Simulation summary

| Crystal | Case | Method | Remark | Transition level below conduction band (+2/0, between each charge's most stable site) [eV] |
|---|---|---|---|---|
| oxygen vacancy (V_O) in low-density amorphous InGaZnO₄ (ρ = 4.75 g/cm³) | 168-atom model no. 3 | HSE06 (relaxed in HSE06) | a learned potential made the glass; not checked against measurements; the RPA puts such levels lower in energy | 0.20 |